DFT results

With r²SCAN, we obtain for a two-dimensional structure of ordered PbS₀.₅Se₀.₅ (isotropic in-plane strain of +2%) an electron band mass of 0.17 m_e. With PBEsol+D3, we obtain for HgZn₂SeTe₂ (I4̄m2) an electron band mass of 0.04 m_e.